Calculated properties

amorphous HfO2 on amorphous InGa3Zn2O8, In atom (bonded to 3 O at 2.08 to 2.16 Å and 1 N at 2.16 Å; bonded to the added N; 6.0 Å into the amorphous InGa3Zn2O8 from the interface) at an O vacancy with added N (charge -1; 6.2 Å into the amorphous InGa3Zn2O8 from the interface) in a stack
functional: HSE06 ΔSCF
remark: atoms' shifts narrowly missed their lab check; one small model of the interface; includes a wider rearrangement of the stack
XPS binding-energy shift of In 3d from the same atom's defect-free value: -0.29 eV

initially bare α-quartz SiO2(0001), closed by siloxane bridges, after replacing 0.7 O per nm² by 2 F each, reaction O(surface) + F2(g) → 2 F(surface) + 1/2 O2(g), 1.44 nm² cell
functional: HSE06//r²SCAN+rVV10
remark: not checked against measurements
coverage-averaged reaction energy, 0 → this coverage: -4.93 eV

TiSi₂ (space group Fddd, No. 70), unsupported (010) film with a thickness of 1.85 nm, made, cell with a shortest and c longest, slab of 27 atomic planes ending in Si on both sides, each cut 0.72 Å above the next Ti plane, conduction along [100] at 300 K, resolved by projection onto spheres around the atoms
functional: r2SCAN
G_layer/G_total (ballistic, layer 25 from the top, Si): 1.1 %
G_layer/G_total (ballistic, layer 26 from the top, Ti): 12.1 %
G_layer/G_total (ballistic, layer 27 from the top, Si): 1.6 %

freestanding (011)-oriented ZrO₂ thin film 12 cation layers thick, cut from the ferroelectric orthorhombic Pca2_1 phase, P ∥ c, OH⁻(ads) on the P+ face and H⁺(ads) on the P− face, 1 of each per 38 Å² cell
functional: r²SCAN+rVV10
remark: not checked against measurements
ECoN in cation layer 7 (numbered from the positive face of the polarization): 6.8
ECoN in cation layer 8 (numbered from the positive face of the polarization): 6.8
ECoN in cation layer 9 (numbered from the positive face of the polarization): 6.7
ECoN in cation layer 10 (numbered from the positive face of the polarization): 6.7
ECoN in cation layer 11 (numbered from the positive face of the polarization): 6.8
ECoN in cation layer 12 (numbered from the positive face of the polarization): 5.3